{"formula": "additional Ru atom in F-doped silica glass (SiOF) with 7% F", "case": "charge -1, Fermi level at mid-gap, mean over cells' lowest sites", "xc": "r2SCAN", "remark": "not checked against measurements; the glass is a bond-switching model", "heat of solution relative to bulk Ru [eV]": 6.53, "solution energy relative to an isolated Ru atom [eV]": 0.26}
{"formula": "Ir", "sg": "Fm-3m", "case": "I trapped at a vacancy, I next to 12 Ir, including the vacancy's formation, I taken from HI with release of H2", "xc": "r2SCAN+rVV10 on rescaled r2SCAN geometries", "remark": "not checked against measurements", "E_sol (no ZPE) [eV]": 4.69, "solution energy including r2SCAN zero-point energy [eV]": 4.70}
{"formula": "interstitial K in amorphous Al2SiO5", "case": "charge +1, Fermi level at mid-gap, mean over cells' lowest sites", "xc": "PBEsol on r2SCAN geometries", "remark": "not checked against measurements; a learned potential made the glass", "heat of solution relative to bulk K [eV]": -2.26, "solution energy relative to an isolated K atom [eV]": -3.19}
{"formula": "NiSi", "sg": "Pnma, #62", "case": "gold substitutional on silicon", "xc": "optB86b-vdW on r2SCAN geometries", "remark": "not checked against measurements", "Au impurity formation energy, referenced to bulk Au and bulk Si [eV]": 1.48}
{"formula": "Mo2C", "sg": "Pbcn, #60", "case": "V_C–H complex, H next to 6 Mo, including the vacancy's formation, H taken from H2 gas, removed C referred to the pure element", "xc": "r2SCAN", "remark": "not checked against measurements", "E_sol (no ZPE) [eV]": 0.57, "E_sol (with ZPE) [eV]": 0.60}
{"formula": "OSG (SiCOH) with two methyl groups per three Si atoms (modeled as Si27C18O45H54)", "case": "one Cl2 molecule, at one cell's lowest site, centred 2.41 Å from the nearest atom of the undisturbed glass, closest contact Cl to H 2.86 Å", "xc": "r2SCAN+rVV10", "remark": "not checked against measurements; the glass is a bond-switching model; for the intact gas, which may also react with the glass", "ΔE_sol (free gas → dissolved state, negative if exothermic) [eV]": -0.44, "ZPE correction to the solution energy [eV]": 0.02}
{"formula": "interstitial Mg in p-OSG (SiCOH), CH3/Si = 2/3", "case": "charge 0, mean over cells' lowest sites", "xc": "r2SCAN+rVV10 on r2SCAN geometries", "remark": "not checked against measurements; the glass is a bond-switching model", "heat of solution relative to bulk Mg [eV]": 0.94, "solution energy relative to an isolated Mg atom [eV]": -0.87}
{"formula": "Sc_i in a-SiCN:H ([H] = 39 at.%)", "case": "charge +2, Fermi level at mid-gap, mean over cells' lowest sites", "xc": "DD-PBE0 on r2SCAN geometries", "remark": "not checked against measurements; the glass is a bond-switching model; the glass settled further in some cells", "solution energy relative to an isolated Sc atom [eV]": -2.39}
{"formula": "MoP", "sg": "P-6m2, #187", "case": "hydrogen at an interstitial site, most stable site, H next to 3 Mo, H taken from H2 gas", "xc": "PBEsol on rescaled r2SCAN geometries", "remark": "not checked against measurements", "E_sol (no ZPE) [eV]": 0.39, "solution energy including r2SCAN zero-point energy [eV]": 0.46}
{"formula": "a-SiCN:H with 21 at.% H (modeled as Si46N32C26H28)", "case": "one Xe atom, at one cell's lowest site, centred 1.7 Å from the nearest atom of the undisturbed glass, closest contact Xe to H 2.56 Å", "xc": "rev-vdW-DF2 on r2SCAN+rVV10 geometries", "remark": "not checked against measurements; the glass is a bond-switching model; bonds of the glass change; counted from a lower form of the glass", "ΔE_sol (free gas → dissolved state, negative if exothermic) [eV]": -0.15}
{"formula": "Al2SiO5 with an amorphous structure", "case": "one triplet O2 molecule, at one cell's lowest site, centred 2.49 Å from the nearest atom of the undisturbed glass, closest contact O to Al 2.22 Å", "xc": "r2SCAN on r2SCAN+rVV10 geometries", "remark": "not checked against measurements; a learned potential made the glass; the search can miss sites where the gas takes an electron or reacts", "ΔE_sol (free gas → dissolved state, negative if exothermic) [eV]": 0.28}
{"formula": "TiC", "sg": "Fm-3m, #225", "case": "tungsten substitutional on titanium", "xc": "PBEsol on r2SCAN geometries", "remark": "not checked against measurements", "W impurity formation energy, referenced to bulk W and bulk Ti [eV]": 0.77}
{"formula": "interstitial aluminum impurity in amorphous hydrogenated silicon-rich nitride (SiN:H, 13% H)", "case": "charge +3, Fermi level at mid-gap, mean over cells' lowest sites", "xc": "r2SCAN", "remark": "not checked against measurements; the glass is a bond-switching model", "heat of solution relative to bulk Al [eV]": 3.65, "solution energy relative to an isolated Al atom [eV]": 0.06}
{"formula": "Rh", "sg": "Fm-3m, #225", "case": "bromine at an interstitial site, most stable site, Br next to 6 Rh, Br taken from HBr with release of H2", "xc": "PBEsol on rescaled r2SCAN geometries", "remark": "not checked against measurements; the small cell strains the interstitial, raising its energy", "E_sol (no ZPE) [eV]": 7.66, "solution energy including r2SCAN zero-point energy [eV]": 7.69}
{"formula": "TaC", "sg": "Fm-3m, #225", "case": "oxygen at an interstitial site, most stable site, O next to 1 C, O taken from H2O with release of H2", "xc": "r2SCAN+rVV10 on rescaled r2SCAN geometries", "remark": "not checked against measurements", "E_sol (no ZPE) [eV]": 4.40, "solution energy including r2SCAN zero-point energy [eV]": 4.22}
{"formula": "CoSi", "sg": "P2_13, #198", "case": "oxygen at an interstitial site, most stable site, O next to 2 Si and 2 Co, O taken from H2O with release of H2", "xc": "r2SCAN", "remark": "not checked against measurements", "E_sol (no ZPE) [eV]": 3.71, "E_sol (with ZPE) [eV]": 3.52}